According to transition-state theory on ωB97M-V//r²SCAN+rVV10, HfCl4 adsorbed on a full inhibitor layer of phenylphosphonic acid (bound by PhPO3H2 + OH* → PC6H6O3* + H2O; 3.4 per nm²) on amorphous SiO2 surface with an OH density of 4.1 nm⁻² (lateral cell area 1.45 nm², under 10 Pa of gas) (remark: not checked against measurements; one patch of a glass that a learned potential made; the slab has a lower form; with estimated vibrations) has a log10 θ_mol,eq (fractional, non-reactive) at 250 °C of 0.0.
At the transition-state theory on rev-vdW-DF2//r²SCAN+rVV10 level, tris(acetylacetonato)ruthenium adsorbed on a full inhibitor layer of butanethiol (bound by BuSH → C4H9S* + ½ H2; 5.7 per nm²), less one molecule per cell, on clean Ru(0001) surface (lateral cell area 1.57 nm², under 10 Pa of gas) (remark: not checked against measurements; with estimated vibrations) shows a log10 θ_mol,eq (fractional, non-reactive) at 250 °C of -8.8.
According to transition-state theory on optB88-vdW//r²SCAN+rVV10, MoF6 adsorbed on a full inhibitor layer of aniline (bound by aniline → C6H6N* + ½ H2; 2.7 per nm²), less one molecule per cell, on clean W(110) surface (lateral cell area 1.48 nm², under 10 Pa of gas) (remark: not checked against measurements; with estimated vibrations) has a log10 θ_mol,eq (fractional, non-reactive) at 400 °C of 0.0.
According to transition-state theory on optB88-vdW//r²SCAN+rVV10, bis(N,N'-diisopropylacetamidinato)manganese adsorbed on a full inhibitor layer of aniline (bound by aniline → C6H6N* + ½ H2; 4.5 per nm²) on TiN (100), bare (lateral cell area 1.78 nm², under 10 Pa of gas) (remark: not checked against measurements; with estimated vibrations) has a log10 θ_mol,eq (fractional, non-reactive) at 250 °C of -8.2.
At the transition-state theory on HSE06-D3(BJ)//r²SCAN+rVV10 level, HfCl4 adsorbed on a full inhibitor layer of (dimethylamino)trimethylsilane (bound by SiMe3(NMe2) + H* → SiC3H9* + C2H7N; 3.1 per nm²), less one molecule per cell, on hydroxylated monoclinic HfO2(-111), with 2.3 terminal OH and 2.3 bridging OH per nm² (1.31 nm² cell, gas at 10 Pa) (remark: not checked against measurements; the reference layer relaxed to a lower form; with estimated vibrations) shows a log10 θ_mol,eq (fractional, non-reactive) at 250 °C of 0.0.
According to transition-state theory on optB88-vdW//r²SCAN+rVV10, hydridodimethylaluminium adsorbed on a full inhibitor layer of aniline (bound by aniline → C6H6N* + ½ H2; 5.4 per nm²) on clean Cu(111) surface (lateral cell area 1.48 nm², under 10 Pa of gas) (remark: not checked against measurements; with estimated vibrations) has a log10 θ_mol,eq (fractional, non-reactive) at 250 °C of -7.9.
According to transition-state theory on optB88-vdW//r²SCAN+rVV10, H2 adsorbed on hydroxylated monoclinic ZrO2(-111), with 4.5 bridging OH per nm², carrying the product of Mo(C6H6)2 → Mo(C6H6)* + C6H6 (lateral cell area 1.33 nm², under 10 Pa of gas) (remark: not checked against measurements; the precursor's own reaction is doubtful) has a log10 θ_mol,eq (fractional, non-reactive) at 250 °C of -7.6.
At the transition-state theory on rev-vdW-DF2//r²SCAN+rVV10 level, MoCl5 adsorbed on Si(110) surface with each topmost Si atom capped by one hydrogen atom (lateral cell area 1.25 nm², under 10 Pa of gas) (remark: not checked against measurements) shows a log10 θ_mol,eq (fractional, non-reactive) at 250 °C of -9.0.